- BiSbSeTe2 in R3m, sheet, 1 layer: PBE0@PBE calculated minimum direct band gap 1.997 eV
- GeSnO4 in P21/c: PBE cell volume per atom 11.1 Å³/atom
- PtAsF in P3m1, sheet, 2 layers: HSE06@PBE calculated minimum direct band gap 1.373 eV
- Ag2Ni2Cd3Sn3 in Pm: PBE mean nearest-neighbour (NN) distance of silver for a coordination number of 10 2.920 Å
- GaBSbP in I212121: PBE formation energy per atom 0.07 eV/atom
- FeB-type ZrSi: PBEsol electronic density of states near the Fermi level (within about 0.2 eV) 0.259 states/eV per atom
- HfO2 in Pca21, (100) surface, 10.4 Å film: PBEsol E_surf 1.60 J/m²
- MgZnF4 in Cmmm, neutral missing Mg atom (v_Mg), 24-atom cell, chemical potentials of the pure elements: LDA E_form 12.37 eV
- MoAs in P63/mmc, P-for-As substitution (P_As), 6.25% P-doped: PBEsol lattice parameter a 3.308 Å, unit cell dimension c 13.29 Å, ⟨d⟩ from the doped site to its 6 NNs 2.444 Å, relative change in volume per atom -0.632 %
- cubic Ag2O in Pn-3m, (111) facet, 10.9 Å thick film: BLYP electron affinity (EA) 4.31 eV
- Ti4Al2CN in P-3m1, neutral missing Al atom (v_Al), 32-atom cell, chemical potentials of the pure elements: PBE E_form 3.01 eV
- L12 PtAu3: SevenNet-0 (machine-learned potential) enthalpy of mixing ΔH_mix with respect to pure Fm-3m platinum and Fm-3m gold 19.12 meV/atom
- Re4As6S3 in R3m, Nb-for-Re substitution (Nb_Re) (next to 3 As, 3 Re and 3 S), 1 of 8 replaced: r2SCAN (remark: doubtful: it includes the strain energy of another functional's geometry) substitutional energy -0.17 eV
- BiSb3S3Te3 in Cm, 2D form, layer count 1: r²SCAN+D3(BJ) formation energy per atom -0.22 eV/atom
- VSnS3Se in P21/m, 2D form, layer count 1: r²SCAN+rVV10 (remark: doubtful) workfunction 5.95 eV
- NbSiC2 in P-4m2: optB88-vdW (remark: doubtful) electronic density of states near the Fermi level (within about 0.4 eV) 0.583 states/eV per atom